Simulation summary

| crystal | system | functional | remark | result |
|---|---|---|---|---|
| regular Si-Si bond near the SiO2/strained-Si0.5Ge0.5(001) interface (lattice-matched in plane to Si) | 1.6 Å into the Si0.5Ge0.5 from interface 1, total charge 0, reaction: Si-Si + NH3 → Si-NH2 + H-Si | RPBE | one path at one site in one model; an end point may not be fully relaxed; not checked against measurements | energy of the transition state relative to the final state 1.53 eV |
| NH2/NH3-terminated GaN(0001) (3:1 ratio, one ligand on every top Ga) | etch step *Ga + *NH2 + HF(g) + HF(g) → *Ga-F + HF(g) + NH3(g) (HF turning NH2 into NH3, with a second HF as the proton's relay), 1.05 nm² cell | r2SCAN+rVV10 | not checked against measurements; a barrierless path may exist; a higher saddle may lie on the way; the polar slab has an unscreened field; the saddle covers only a later part of the step; the saddle covers only part of the step | reverse barrier height referenced to the adsorbed products 0.27 eV |
| O vacancy close to the Ge(001)/GeO2 interface | 2.1 Å into the amorphous GeO2 from interface 1, total charge 0, reaction: Ge-Ge + HF → Ge-F + H-Ge | r2SCAN+rVV10 | one path at one site in one model; not checked against measurements | energy of the transition state relative to the final state 1.59 eV |
| α-quartz SiO2(10-10) with 7.6 vicinal silanols per nm² | etch step (*O)3Si(OH) + HF(g) + NH3(g) → (*O)3SiF + H2O(g) + NH3(g) (HF replacing OH, with NH3 as the proton's relay), 1.31 nm² cell | HSE06-D3(BJ)//r2SCAN+rVV10 | r2SCAN+rVV10 missed its lab check on barriers; a higher saddle may lie on the way; the saddle covers only a later part of the step; the saddle covers only part of the step | reverse activation barrier with respect to the adsorbed final state 0.72 eV |